Computed values

* wurtzite AlN (space group P63mc), Ir on Al's site, charge -1, spin 3/2, about C3v symmetry, nucleus: Ir with 4 N at 2.10 to 2.14 Å, part of the defect and with the most spin: DD-PBE0 on HSE06 geometries Voronoi spin population of the atom 1.942 electrons
* decomposition of chemisorbed or physisorbed Al(C2H5)F to surface-bound Al(C2H5) and F on Al/Ru-terminated RuAl(110): harmonic transition-state theory on optB88-vdW//rev-vdW-DF2 (remark: the same calculation in rev-vdW-DF2 missed its lab check on barriers) log10 of the forward rate constant in s⁻¹ at 200 °C 8.3, log10 of the forward rate constant in s⁻¹ at 300 °C 9.2, log10 of the forward rate constant in s⁻¹ at 400 °C 9.8, log10 of the backward rate constant in site⁻¹ s⁻¹ at 300 °C and unit coverages 13.1
* interfacial Cl replacing Co in the CSL-matched interface of bcc Ta(110) with B20 CoSi(001), minimum-energy site, one solute / 1.15 nm², 6:15 surface supercell match, θ = 1°, Ta strains 2.7% and -3.2%: r2SCAN (remark: an idealized interface, with no sites tried inside the Ta; r2SCAN probably overstates its magnetism; the host has moments that may be an artifact; the interface was relaxed in a higher electronic state) closest Cl-Co separation at the solute atom 2.24 Å, closest Cl-Ta separation at the solute atom 2.37 Å, closest Cl-Si separation at the solute atom 2.64 Å, Bader charge of the chlorine solute -0.95 e, Voronoi cell volume of the Cl solute 14.4 Å3
* GaN (space group P63mc, #186), As_N at the perfect basal screw dislocation, Burgers vector 1/3⟨11-20⟩, line along ⟨11-20⟩, core structure: shuffle set, in the middle of a six-membered ring, one defect per 12.7 Å of line: HSE06 on r2SCAN geometries (remark: the same calculation in r2SCAN missed its lab check in Si) defect–dislocation binding energy at E_F = E_V + 0.16 eV, positive for attraction 3.33 eV, defect–dislocation binding energy at E_F = E_V + 2.98 eV, positive for attraction 1.35 eV
* one iridium atom replacing a host atom 4.0 Å beneath the (111) face of ferromagnetic nickel: rev-vdW-DF2 height of Ir relative to the top atomic plane of the clean surface -3.98 Å, Ir off-centering distance 0.03 Å, shortest Ir–Ni distance 2.49 Å, Bader net atomic charge Q(Ir) -0.39 e, change in the slab's magnetic moment -0.1 μB, maximum host-atom displacement 0.07 Å
* gaseous Sn(tBu)(NMe2)3, name: (tert-butyl)tris(dimethylamido)tin: G0W0@ωB97X-D3(BJ)//ωB97X-D3(BJ) (remark: not checked against measurements) binding energy of occupied level 2 counted down from the HOMO, degenerate levels counted once 8.6 eV, binding energy of occupied level 3 counted down from the HOMO, degenerate levels counted once 9.7 eV, binding energy of occupied level 4 counted down from the HOMO, degenerate levels counted once 10.9 eV, binding energy of occupied level 5 counted down from the HOMO, degenerate levels counted once 11.2 eV, binding energy of occupied level 6 counted down from the HOMO, degenerate levels counted once 12.0 eV, binding energy of occupied level 7 counted down from the HOMO, degenerate levels counted once 12.7 eV
* amorphous multicomponent oxide with In, Ga and Zn cations in a mole ratio of 2:1:2, 28 In atoms, pristine, quenched model 6: r2SCAN (remark: not checked against measurements; a learned potential made the glass) initial-state ΔBE(In 1s), avg. of the 4 atoms bonded to 4 O vs. avg. of all In 0.06 eV, initial-state ΔBE(In 1s), avg. of the 13 atoms bonded to 5 O vs. avg. of all In 0.08 eV, initial-state ΔBE(In 1s), avg. of the 11 atoms bonded to 6 O vs. avg. of all In -0.12 eV
* Mg/Ge co-doped rocksalt AlN with 25% Mg and 25% Ge on the cation sites, stress-free, Al24Mg12Ge12N48 SQS supercell, one configuration: HSE06 on r2SCAN+rVV10 geometries (remark: the same calculation in r2SCAN+rVV10 missed its lab check) relative energy (wurtzite phase = 0) 355.0 meV per formula unit
* dimer-reconstructed Si(100)-(2×1) surface with each dimer atom capped by one Br, etch step (*Si)2(*SiBr)SiBr + Cl(g) → (*Si)2SiBrCl + *SiBr• (Cl• breaking the Si-Si dimer bond), 1.18 nm² supercell: RPBE//r2SCAN+rVV10 (remark: r2SCAN+rVV10 missed its lab check on barriers; a barrierless path may exist; semilocal DFT tends to lower or remove radicals' barriers; without the halogen atom's spin-orbit coupling) E_TS relative to the separated reactants 0.41 eV
* a-GaZnO (Ga:Zn = 1:2), Zn atom (with a share of the trapped electrons; neighbours O at 2.00, 2.18 and 2.30 Å; nearest metal Zn at 2.44 Å; 2.8 Å from the defect) at an O vacancy holding one H (charge -1; as H on metal; the missing O was bonded to 1 Ga and 3 Zn; nearest metals Ga at 1.8 Å, Zn at 2.1 Å, Zn at 2.2 Å, Zn at 2.8 Å and Zn at 3.2 Å): r2SCAN (remark: not checked against measurements; a learned potential made the glass; metals trap two of the electrons, and in HSE06 such forms are almost never as stable as charge +1; without the cell's charged background, about 0.2 eV higher per unit of positive charge; with the core hole its sign may differ) Zn 1s binding energy shift without final-state effects, relative to the Zn average in the defect-free film 0.92 eV, initial-state Zn 1s core-level binding energy shift relative to the same atom in the defect-free structure 0.88 eV
* near-interface V_O, amorphous Al2O3 on 1L WSe2, 3.8 Å deep in the a-Al2O3 layer measured from interface 2, bonded to 3 Al: r2SCAN+rVV10 (remark: one site in one model; one charge is only metastable; not converged with the cell's size; a lower structure may be missing; the same calculation in HSE06 missed its lab check) (+2/+1) charge transition level above the VBM of monolayer WSe2 1.86 eV
* reaction Ir(C2H4)2(acac)* → Ir(C2H4)(acac)* + C2H4* on Ir(211) precovered with 2.2 B per nm², 1.82 nm² cell, acac: acetylacetonate: rev-vdW-DF2 (remark: this method missed its lab check on clean surfaces' barriers; DFT didn't follow the whole path; the clean surface's value is doubtful) change in transition-state energy from the clean surface, with both energies relative to the gas 0.08 eV
* monoclinic HfO2 (space group P21/c), Br on O's site, charge 0, spin 1/2, on the O site with 3 Hf at a mean 2.08 Å, about C1 symmetry, nucleus: Hf with 7 O at 2.04 to 2.28 Å, 3.05 Å from the atom with the most spin: PBEsol on HSE06 geometries Voronoi spin population of the atom 0.158 electrons
* a-InGaO (In:Ga = 2:1), In atom (with a share of the trapped electrons; neighbours O at 2.10, 2.18, 2.26, 2.26 and 2.33 Å; nearest metal In at 3.13 Å; 1.9 Å from the defect) at an O vacancy (charge 0; the missing O was bonded to 4 In; nearest metals In at 1.8 Å, In at 1.9 Å, In at 2.4 Å, In at 2.5 Å and Ga at 3.5 Å): r2SCAN (remark: such values missed their lab check, which had only other elements; a learned potential made the glass; the sign means little, as η is near 1) ¹¹⁵In C_Q 182 MHz, EFG tensor asymmetry 0.91
* gas-phase NbH2F3···BH3 adduct formed prior to ligand exchange to NbH3F2 and BH2F, singlet spin state: ωB97M-V//ωB97X-D3(BJ) (remark: not checked against measurements) enthalpy change from the free reactants at 298 K -173.0 kJ mol⁻¹
* Sb-for-Si substitution in the near-interface region of SiO2 on polar-oriented 4H-SiC, in 4H-SiC, 1.3 Å from C-face SiO2/4H-SiC(000-1) interface 2, site coordinated by 4 C: HSE06 (remark: one site in one model; one charge is only metastable; this method missed its lab check; includes rebonding) vertical 0-to-+1 level measured from the valence band maximum of 4H-SiC 0.78 eV, reorganisation energy released in charge state +1 after vertical charge transition from 0 2.94 eV, mass-weighted displacement ΔQ between charge states +1 and 0 4.7 amu^½ Å